{"compound": "In4N3As", "space_group": "Pmm2", "system": "at 10 GPa", "method": "PBEsol", "longest center-to-vertex distance in the In coordination polyhedron [Å]": 2.151, "volume strain ε_V [%]": -7.657}
{"compound": "ordered In0.5Ga0.5P", "space_group": "#31", "system": "-2.25% biaxial strain in the (001) plane", "method": "PBE", "longest center-to-vertex distance in the In coordination polyhedron [Å]": 2.560, "strain component in the direction normal to (001) [%]": 2.103}
{"compound": "Ti2Au3In3", "space_group": "Amm2", "system": "at 3 GPa", "method": "PBEsol", "longest center-to-vertex distance in the In coordination polyhedron [Å]": 3.087, "volume strain ε_V [%]": -2.373}
{"compound": "ordered In2S1.5Se1.5", "space_group": "#10", "system": "-3% biaxial strain in the (001) plane", "method": "r²SCAN+D3(BJ)", "longest center-to-vertex distance in the In coordination polyhedron [Å]": 2.865, "strain component in the direction normal to (001) [%]": 2.253}
{"compound": "ordered Na0.5Li0.5AgIn2S4", "space_group": "#5", "system": "+4.5% biaxial strain in the (001) plane", "method": "PBEsol", "longest center-to-vertex distance in the In coordination polyhedron [Å]": 2.534, "strain component in the direction normal to (001) [%]": -4.197}
{"compound": "InAl2As2Sb", "space_group": "Imm2", "system": "-1% uniaxial strain along [001]", "method": "r2SCAN", "longest center-to-vertex distance in the In coordination polyhedron [Å]": 2.764, "⟨ε_⊥⟩ [%]": 0.336}
{"compound": "Sc3InAl2N6", "space_group": "#8", "system": "-0.75% biaxial strain in the (001) plane", "method": "PBEsol", "longest center-to-vertex distance in the In coordination polyhedron [Å]": 2.299, "strain component in the direction normal to (001) [%]": 0.317}
{"compound": "ε-Au3In", "system": "+2.4% uniaxial strain along [100]", "method": "PBEsol", "longest center-to-vertex distance in the In coordination polyhedron [Å]": 2.961, "⟨ε_⊥⟩ [%]": -1.020}